DFT results

formula	symmetry	system	theory	remark	P_min (q = +1, E_F at VBM), lowest principal value of the elastic dipole tensor P_ij (P > 0 for expansion) [eV]	P_2 (principal elastic dipole components ordered P_1 ≤ P_2 ≤ P_3, positive = expansive), q = +1, E_F = E_VBM [eV]	largest principal value of the elastic dipole tensor in charge state +1 with the Fermi level at the VBM (positive for lattice expansion) [eV]
4H-silicon carbide	No. 186	B-B pair (B_C–B_C), ground-state structure at each charge state q	r2SCAN	not checked against measurements	0.1	16.6	21.3